Computed values

With PBEsol, we obtain for L21 InPd2Y a computed band gap of 0.00 eV. With r2SCAN+rVV10, we obtain for Sn3BiLiTe5 (R3m, rhombohedral) a volume of 31.2 Å³/atom. Calculations on a (1 1 0)-oriented CdAgSb surface (F-43m, cubic) with r2SCAN+rVV10 yield a work function of 4.63 eV. Calculations on Zn24Hg7MgSe32 (Cm, monoclinic) with HSEsol yield a computed band gap of 1.72 eV. Calculations on Y6UO12 (R-3) with r2SCAN yield a bulk modulus of 147 GPa. Calculations on a (10-12)-oriented AuBaSb surface (P63/mmc, hexagonal) with r2SCAN yield a surface energy of 0.58 J/m2. With r2SCAN, we obtain for PtRe2Ti3 (P4/mmm, tetragonal) a density of 12.97 g/cm³, an energy above competing phases of -8 meV/atom, a cohesive energy of 6.45 eV/atom and a states at Fermi level of 0.38 per eV per atom. With r2SCAN+rVV10, we obtain for Bi2Ca3Te6 (R-3m, rhombohedral) a net moment of 0.00 μB/atom. With r2SCAN, we obtain for the (120) surface of GdGaO3 (Pnma) a surface energy of 1.48 J/m2. With r2SCAN, we obtain for Pt9Mn2Ta (P4/mmm, tetragonal) an energy of formation of -0.62 eV/atom. Calculations on Hf8C4N (R-3m) (temperature: 1400, phases: crystal) with r2SCAN yield a volume of the crystal at 1400 K, by ab initio dynamics of 15.46 Å³ per atom. Calculations on Zn2GeTe4 (I-42m) with r2SCAN yield a density of 5.46 g/cm³, an energy above competing phases of 13 meV/atom and a cohesive energy of 2.61 eV/atom. With r2SCAN, we obtain for GdCoSi (P4/nmm) a shear modulus of 64 GPa and a Young's modulus of 156 GPa. With r2SCAN+rVV10, we obtain for Zn7Ir2Ba3 (I4/mmm, tetragonal) a volume of 25.9 Å³/atom. Calculations on ScSbTe3 (Pnma, orthorhombic) with r2SCAN+rVV10 yield a shear modulus of 15 GPa and a Young's modulus of 37 GPa. Calculations on SnNi2 (P63/mmc, hexagonal) with r2SCAN yield a density of 9.61 g/cm³, an energy above competing phases of 84 meV/atom, a cohesive energy of 4.28 eV/atom and a states at Fermi level of 0.60 per eV per atom.